Calculated properties

CF2 on clean MgO(100), coverage 0.71 per nm², reacted: split into CO (with O from the surface, on Mg) and 2 × F (on Mg), 2 C-F bonds opened | HSE06-D3//r2SCAN+rVV10 (remark: not checked against measurements; other products may be lower) | reactive adsorption energy from the gas (negative if exothermic) -3.71 eV
gas-phase reaction Al(EtCp)(CH3)2 → Al(cyclo[C(CH2CH2)CHCHCHCH])(CH3) + CH4 | RPBE//PBE0-D3(BJ) (remark: the same calculation in ωB97M-V missed its lab check on main-group barriers) | activation enthalpy at 298 K (one step) 184.3 kJ/mol